| Crystal | Space group | Method | Remark | Result |
|---|---|---|---|---|
| hexagonal Ni2Mg | P6_3/mmc, no. 194 | DFT-r2SCAN | - | plasma frequency 4.06 eV; rms Fermi velocity 2.59 ×10⁵ m/s; resistivity times mean free path 10.8 ×10⁻¹⁶ Ω m²; lowest plasma frequency 3.54 eV; highest plasma frequency 4.30 eV; resistivity times mean free path along best axis 9.70 ×10⁻¹⁶ Ω m² |
| NH4SCN | P21/c | r²SCAN+rVV10 | - | mean Bader charge (C) 0.54 e; mean Bader charge (H) 0.49 e; mean Bader charge (N) -1.31 e; mean Bader charge (S) 0.12 e |
| Mg2Pt4Zn3 | C2/m | DFT-r2SCAN | - | states at the Fermi level per eV per atom of its element (Pt 5d) 0.20; states at the Fermi level per eV per atom of its element (Zn 3d) 0.008 |
| hexagonal AlZr5 | P-62m, no. 189 | DFT-r2SCAN | - | mean Bader charge (Zr) 0.19 e; mean Bader charge (Al) -0.96 e |
| orthorhombic AuNbTa2 | Cmmm, no. 65 | DFT-r2SCAN | - | colour CIELAB (L*) 81; colour CIELAB (a*) 5; colour CIELAB (b*) 8; colour CIELAB (C*) 9 |
| β-LaSc3B4O12 | R32, no. 155 | r²SCAN with spin–orbit coupling | - | valence spin splitting 0.00 meV; conduction spin splitting 3 meV |
| cubic Au3Nd3Sb4 | I-43d, no. 220 | DFT-HSE06 | 4f levels left out | calculated least direct gap 1.06 eV; calculated band gap with spin-orbit coupling 0.73 eV; calculated least direct gap with spin-orbit coupling 0.94 eV |
| MnVI6 | C2/m | r²SCAN+U+rVV10 | - | plasma frequency 1.30 eV; rms Fermi velocity 1.79 ×10⁵ m/s; resistivity times mean free path 57.8 ×10⁻¹⁶ Ω m²; lowest plasma frequency 1.05 eV; highest plasma frequency 1.42 eV; resistivity times mean free path along best axis 50.7 ×10⁻¹⁶ Ω m² |
| Cs2UI4Cl2 | C2/m | r²SCAN+U | - | energy above hull 8 meV/atom; density 4.56 g/cm³ |
| orthorhombic Ni3CuO4 | Cmmm, no. 65 | DFT-r2SCAN | - | Curie Weiss temperature -372 K |
| K3PrNd2S6 | C2/m | r²SCAN+rVV10 | - | electron density of states mass 1.4 m_e; effective density of conduction states at 300 K 4e+19 per cm³; distance to the next conduction band 0.44 eV; hole mass 0.96 m_e; hole density of states mass 1.7 m_e; effective density of valence states at 300 K 5.6e+19 per cm³ |
| tetragonal V2CdO4 | I4_1/a, no. 88 | r²SCAN+U shifted to the HSE06 gap | - | refractive index at long wavelengths 2.12; electronic permittivity 4.48; refractive index at 589 nm 2.20; birefringence at long wavelengths 0.076; birefringence at 589 nm 0.110; Abbe number 13 |
| orthorhombic SrBaGe3 | Cmmm, no. 65 | DFT-r2SCAN | - | absorption of a small sphere in water (400 to 700 nm) 13 μm²/μm³; absorption of a small sphere in water (700 to 1350 nm) 7.8 μm²/μm³ |
| trigonal GaIn6Mg10 | P-31m, no. 162 | DFT-r2SCAN | - | resistivity times mean free path along worst axis 13.6 ×10⁻¹⁶ Ω m² |
| monoclinic SnY6P3S2 | C2/m, no. 12 | DFT-r2SCAN | - | field gradient Vzz (Sn) 10.7 ×10²¹ V/m²; field gradient's asymmetry (Sn) 0.33; field gradient Vzz (S) -0.81 ×10²¹ V/m²; field gradient's asymmetry (S) 0.30; quadrupole coupling size (S) 1.36 MHz; highest NQR line (S) 0.688 MHz |
| rhombohedral HgK2Cs2As2 | R-3m, no. 166 | r²SCAN+rVV10 | - | mean Bader charge (Cs) 0.68 e; mean Bader charge (K) 0.77 e; mean Bader charge (Hg) -0.42 e; mean Bader charge (As) -1.24 e |